First-principles data

With r2SCAN, we obtain for an O atom (neighbours Ga at 1.98 Å (which has 5 O), In at 2.08 Å (4 O), In at 2.16 Å (6 O), In at 2.32 Å (7 O); 4.0 Å from the defect) at an O vacancy (charge +2; the missing O was bonded to 1 In, 2 Ga and 1 Zn; nearest metals Ga at 2.2 Å, Ga at 2.2 Å, In at 2.3 Å, Zn at 2.7 Å and In at 3.3 Å) in amorphous InGaZnO4 (remark: such values missed their lab check; a learned potential made the glass; the sign means little, as η is near 1) a ¹⁷O C_Q of 1.76 MHz and a ηQ of 0.98.